Simulation summary

optB86b-vdW predicts that HfZr2O6 (hafnium zirconium oxide) in P-3m1 (pressurized to 8 GPa) has a direction-averaged hole mass m_h (harmonic mean) of 0.716 m₀.
r²SCAN gives Ge3SiO8 in C2/m (-2.4% [001] uniaxial strain) an effective mass of electrons of 0.31 m₀.
PBE gives Na5Sb5P6H2 in Cm an enthalpy of formation of -0.1 eV/atom.
r²SCAN predicts that a nanosheet of TiSSe has an E_vac − E_F of 5.5 eV.